compound, case, functional, remark, result
amorphous HfO2 surface with an OH density of 6.7 nm⁻², "reaction O-H* + Hf(OiPr)4 → O-Hf(OiPr)3* + iPrOH (Hf(OiPr)4 = tetraisopropoxohafnium), supercell area of 2.39 nm²", r²SCAN+rVV10, not checked against measurements; one patch of a glass that a learned potential made, "reaction energy (from the separated reactants to the adsorbed products) -2.82 eV; reaction energy (from the separated reactants to the separated products) -1.94 eV; reaction energy (from the separated reactants to the separated products, with the surface annealed) -2.05 eV; desorption energy of the gaseous product 0.87 eV"
"Cu (111), bare", "reaction Al(iBu)3 → Al(iBu)2* + iBu* (Al(iBu)3 = triisobutylaluminium) at a full inhibitor layer of aniline (bound by aniline → C6H6N* + ½ H2; 5.4 per nm²), less one molecule per cell,, supercell area of 1.48 nm²", optB88-vdW//r²SCAN+rVV10, "not checked against measurements; a surface atom is drawn up, over an unknown barrier; from a constrained structure, not a true saddle", "transition-state energy (relative to the separated reactants) 1.29 eV; activation barrier (from the adsorbed state) 2.25 eV; shift of the transition-state energy by the inhibitor (inhibited less uninhibited surface, each at its best site) 2.61 eV"
"Mo (110), bare", "Mo(CO)6 adsorbed on a full inhibitor layer of (dimethylamino)dimethyl(octyl)silane (bound by SiMe2(nOct)(NMe2) → SiC12H28N* + ½ H2; 2.6 per nm²), supercell area of 1.54 nm²", transition-state theory on rev-vdW-DF2//r²SCAN+rVV10, not checked against measurements; with estimated vibrations, Arrhenius activation energy of molecular desorption (250 °C) 0.37 eV; log10 of the rate constant of molecular desorption in s⁻¹ (150 °C) 12.0; log10 of the rate constant of molecular desorption in s⁻¹ (250 °C) 12.9
amorphous Al2O3 surface with an OH density of 7.2 nm⁻², "reaction [C6H5FN]* + MoCl5 → Cl* + [C6H5FN]MoCl4 at a full inhibitor layer of FC6H4NH2 (bound by FC6H4NH2 + OH* → C6H5NF* + H2O; 3.6 per nm²), 1.11 nm² periodic slab, gas held at 10 Pa", transition-state theory on HSE06-D3(BJ)//r²SCAN+rVV10, "not checked against measurements; from a constrained structure, not a true saddle; one patch of a glass that a learned potential made; the constraint may raise the top; the slab has a lower form; with estimated vibrations", log10 of the reaction probability per collision (400 °C) -10.9
bare TiN(100) surface, "reaction Mo(CO)6 → Mo(CO)5* + CO* at a full inhibitor layer of butylphosphonic acid (bound by BuPO3H2 → PC4H10O3* + ½ H2; 5.6 per nm²), less one molecule per cell,, supercell area of 1.78 nm²", rev-vdW-DF2//r²SCAN+rVV10, "not checked against measurements; a surface atom is drawn up, over an unknown barrier; from a constrained structure, not a true saddle", "transition-state energy (relative to the separated reactants) 5.84 eV; shift of the transition-state energy by the inhibitor (inhibited less uninhibited surface, each at its best site) 6.41 eV"
Ru(0001) + (2×2)-O_hcp at θ = 1/4, "reaction MoO2Cl2 → MoO2Cl* + Cl* at a full inhibitor layer of aniline (bound by aniline → C6H6N* + ½ H2; 4.0 per nm²), 1.76 nm² periodic slab, gas held at 10 Pa", transition-state theory on rev-vdW-DF2//r²SCAN+rVV10, "not checked against measurements; from a constrained structure, not a true saddle; the inhibitors move aside, over an unknown barrier; the product can fall back, so it assumes a further step that takes 1 s; the top may be a constrained point on the way into the layer; with estimated vibrations", "log10 of the net rate per site in s⁻¹, ignoring competing reactions (250 °C) -17.1; log10 of the net rate per site in s⁻¹, ignoring competing reactions (400 °C) -16.2; log10 of the net rate per site in s⁻¹, ignoring competing reactions (550 °C) -15.7"
β-Si3N4(0001) with 6.0 Cl and 6.0 NH per nm², "reaction Cl* + Hf(NMe2)4 → NMe2* + HfCl(NMe2)3 (Hf(NMe2)4 = tetrakis(dimethylamido)hafnium), 1.50 nm² cell", HSE06-D3(BJ)//r²SCAN+rVV10, not checked against measurements, reaction energy (from the separated reactants to the adsorbed products) -1.48 eV; reaction energy (from the separated reactants to the separated products) -0.83 eV; desorption energy of the gaseous product 0.66 eV
"W (110), bare", "reaction MoO2Br2 → MoO2Br* + Br* at a full inhibitor layer of (dimethylamino)trimethylsilane (bound by SiMe3(NMe2) → SiC5H14N* + ½ H2; 2.0 per nm²), supercell area of 1.48 nm²", r²SCAN+rVV10, not checked against measurements, reaction energy (from the separated reactants to the adsorbed products) -4.37 eV
amorphous MoO3 with 4.1 OH/nm² (model of the native oxide on Mo), "reaction [C2H3O2]* + Ru(tmm)(CO)3 → [C2H3O2]Ru(tmm)(CO)2* + CO (Ru(tmm)(CO)3 = tricarbonyl(trimethylenemethane)ruthenium) at a full inhibitor layer of acetic acid (bound by AcOH + OH* → C2H3O2* + H2O; 4.1 per nm²), 1.46 nm² periodic slab, gas held at 10 Pa", transition-state theory on rev-vdW-DF2//r²SCAN+rVV10, "not checked against measurements; a structure isn't fully relaxed; from a constrained structure, not a true saddle; one patch of a glass that a learned potential made; the reference layer relaxed to a lower form; with estimated vibrations", "log10 of the net rate per site in s⁻¹, ignoring competing reactions (150 °C) -16.6; log10 of the net rate per site in s⁻¹, ignoring competing reactions (250 °C) -13.4; log10 of the net rate per site in s⁻¹, ignoring competing reactions (350 °C) -11.1"
amorphous SiO2 with 4.1 OH per nm², "reaction O-H* + MoO2Cl2 → O-MoO2Cl* + HCl at a full inhibitor layer of phenylphosphonic acid (bound by PhPO3H2 + OH* → PC6H6O3* + H2O; 3.4 per nm²), 1.45 nm² cell", optB88-vdW//r²SCAN+rVV10, "not checked against measurements; a higher saddle may lie on the way; a surface atom is drawn up, over an unknown barrier; an unconfirmed saddle; one patch of a glass that a learned potential made; the slab has a lower form", transition-state energy (relative to the separated reactants) 1.21 eV; activation barrier (from the adsorbed state) 2.37 eV
bare NiAl(110) surface, "reaction [C4H9S]* + Ru(EtCp)2 → EtCp* + [C4H9S]Ru(EtCp) (Ru(EtCp)2 = bis(ethylcyclopentadienyl)ruthenium) at a full inhibitor layer of butanethiol (bound by BuSH → C4H9S* + ½ H2; 6.5 per nm²), less one molecule per cell,, supercell area of 0.92 nm²", rev-vdW-DF2//r²SCAN+rVV10, "not checked against measurements; a lower path may exist; an inhibitor lifts off the surface, over an unknown barrier; from a constrained structure, not a true saddle; the reference layer relaxed to a lower form", transition-state energy (relative to the separated reactants) 5.70 eV; activation barrier (from the adsorbed state) 6.41 eV
hydroxylated monoclinic ZrO2 (-111) surface with a bridging OH density of 4.5 nm⁻², "reaction [C2H3O2]* + HfCl4 → Cl* + [C2H3O2]HfCl3* at a full inhibitor layer of acetic acid (bound by AcOH + OH* → C2H3O2* + H2O; 4.5 per nm²), less one molecule per cell,, 1.33 nm² periodic slab, gas held at 10 Pa", transition-state theory on HSE06-D3(BJ)//r²SCAN+rVV10, "not checked against measurements; a higher saddle may lie on the way; an unconfirmed saddle; in the adsorbed product the ligand only bridges to the surface; the product can fall back, so it assumes a further step that takes 1 s; with estimated vibrations", "log10 of the net rate per site in s⁻¹, ignoring competing reactions (150 °C) 3.8; log10 of the net rate per site in s⁻¹, ignoring competing reactions (250 °C) 3.3; log10 of the net rate per site in s⁻¹, ignoring competing reactions (350 °C) 2.8"